NaOH [P212121] | DFT (PBE) | magnetic moment per atom 0.00 μ_B/atom
ZrMnNi4 [F-43m] | DFT (r2SCAN) | density 8.24 g cm⁻³ | energy relative to competing phases -4 meV atom⁻¹ | atomisation energy per atom 4.98 eV/atom | density of states at the Fermi energy 0.62 per eV per atom
H3PO2 [P2_1] | r²SCAN+D4 | magnetic moment per atom 0.00 μ_B/atom
K7As3 [Amm2] | hybrid DFT (HSE06) | calculated electronic band gap 0.66 eV
Zn2AlCr3O8 [R-3m] | DFT (r2SCAN) | density 5.21 g cm⁻³ | energy relative to competing phases 2 meV atom⁻¹ | atomisation energy per atom 5.27 eV/atom
Ca3SbN [Pm-3m] | r²SCAN+rVV10 | density 3.77 g cm⁻³ | energy relative to competing phases -136 meV atom⁻¹ | atomisation energy per atom 4.18 eV/atom
Ca2TiReO6 [P2_1/c] | hybrid DFT (HSE06) | magnetic moment per atom 0.00 μ_B/atom
LuF3 [P6_3/m] | r²SCAN+rVV10 | V/N 12.4 Å³/atom
LaFeO2 [R-3m] | r²SCAN+U | magnetic moment per atom 0.00 μ_B/atom
Ni2VGa [Fm-3m] | DFT (r2SCAN) | density 8.36 g cm⁻³ | energy relative to competing phases 14 meV atom⁻¹ | atomisation energy per atom 4.51 eV/atom | density of states at the Fermi energy 0.71 per eV per atom
LiYb2In3 [P-6m2] | DFT (r2SCAN) | magnetic moment per atom 0.00 μ_B/atom
K2Tl2Al3F13 [P2/m] | r²SCAN+rVV10 | density 4.51 g cm⁻³ | energy relative to competing phases 33 meV atom⁻¹ | atomisation energy per atom 4.84 eV/atom
LiAlSiI3Br5 [P213] | DFT (r2SCAN) | formation enthalpy -1.01 eV/atom
Cs2LiRhI6 [Fm-3m] | DFT (r2SCAN) | density 4.95 g cm⁻³ | energy relative to competing phases 63 meV atom⁻¹ | atomisation energy per atom 2.67 eV/atom
UO2(OH) [Pna2_1] | hybrid DFT (HSE06) | calculated electronic band gap 3.72 eV
K2RuF6 [C2/m] | r²SCAN+rVV10 | calculated electronic band gap 0.68 eV
BaRu3Sn6 [Cmcm] | DFT (r2SCAN) | formation enthalpy -0.31 eV/atom
Na2CuGaF7 [Imma] | DFT (r2SCAN) | highest magnetic moment on any atom 0.77 μB | magnetic polarization J 0.00 T | energy of the lowest non-ferromagnetic order relative to the ferromagnetic state -28 meV per magnetic atom
LiCeNi [Pnma] | DFT (r2SCAN) | density 5.90 g cm⁻³ | atomisation energy per atom 3.49 eV/atom | density of states at the Fermi energy 1.092 per eV per atom
CoF4 [P1] | r²SCAN+U | formation enthalpy -1.66 eV/atom
HoAgSe2 [P-42_1m] | DFT (r2SCAN) (remark: 4f levels left out) | calculated electronic band gap 1.37 eV
NaAlH4 [P-1] | DFT (PBE) | density 0.87 g cm⁻³ | atomisation energy per atom 2.38 eV/atom; vs measured: NaAlH4 (phase not stated): density 1.27 g/cm³ (X-ray density, tetragonal, X-ray diffraction)
CsTi2Cl7 [P2/c] | r²SCAN+U+rVV10 | magnetic polarization J 0.00 T | energy of the lowest non-ferromagnetic order relative to the ferromagnetic state -1 meV per magnetic atom
gamma-MnO(OH) [P21/c] | a test of r²SCAN+U+rVV10's magnetic order (no splitting calculated) | mean altermagnetic spin-splitting energy calculated with the HSE06 hybrid functional 0.000 eV
Cs3Ti2Cl9 [P6_3/mmc] | r²SCAN+rVV10 | calculated electronic band gap 0.78 eV
AgTcO(PO4) [C2/c] | DFT (r2SCAN) | V/N 12.0 Å³/atom
Hg2TiSe2 [P-3m1] | r²SCAN+rVV10 | calculated electronic band gap 0.00 eV
LiCaNi4 [F-43m] | DFT (r2SCAN) | density 5.76 g cm⁻³ | energy relative to competing phases 5 meV atom⁻¹ | atomisation energy per atom 3.79 eV/atom | density of states at the Fermi energy 0.56 per eV per atom
Pb(PF6)2 [P-4m2] | r²SCAN+rVV10 | magnetic moment per atom 0.00 μ_B/atom
HoCd2Si2 [I4/mmm] | DFT (r2SCAN) (remark: 4f moments left out) | magnetic moment per atom 0.00 μ_B/atom
IrO3 [R-3c] | r²SCAN+rVV10 | formation enthalpy -0.65 eV/atom
KAlTiO4 [P-3], gap: HSE06, wavelength: 589, thickness: 500 | an independent-particle absorption spectrum (r²SCAN, shifted to HSE06's gap) | calculated offset of the absorption edge above E_g 0.13 eV | index of refraction at 589 nm 1.71 | birefringence value (Δn) at λ = 589 nm 0.012